Computed values

[SevenNet-l3i5 (machine-learned potential)] GeSc2Se2Te2 (space group R-3m) (remark: without LO-TO splitting): highest phonon wavenumber at q = 0 (without LO–TO splitting) = 298 cm-1
[GW (G0W0 from r²SCAN)] zinc aluminum oxide ZnAl2O4 (space group P-42m), with the lattice vectors of CdAl2O4: calculated band gap = 4.87 eV
[PET-OMat-S (machine-learned potential)] ruthenium tin silicide Ru5Sn2Si (space group I4/mmm) (remark: doubtful: it relaxed to a cell whose proportions differ from the given one's by over 8%): bulk modulus B = 201 GPa
[LDA] zirconium hafnium oxide Zr3HfO8 (space group Pmm2) (remark: doubtful): directionally averaged hole effective mass (harmonic mean) = 1.583 m₀
[HSE06] calcium gold copper arsenide Ca2AuCu4As3 (space group P-4m2), biaxial ε∥ = +2.4%, (001) plane: density of states within about 0.2 eV of the Fermi energy = 0.181 states/eV per atom
[HSE06] Y-Cu-Au compound Y3Cu2Au (space group P4/mmm): heat of formation = -0.47 eV per atom
[PBEsol+DMFT] hafnium cobalt silicide HfCoSi (space group Pnma), +5.4% shear deformation between [001] and [100]: highest long-lived on-site d-electron moment in the paramagnetic (PM) phase = 0.166 Bohr magnetons, largest instantaneous d-shell moment m_inst = 1.404 Bohr magnetons, quasiparticle mass renormalization = 1.209
[HSEsol] Au-Cu-Zn compound AuCuZn2 (space group Pmmn): calculated band gap = 0.00 eV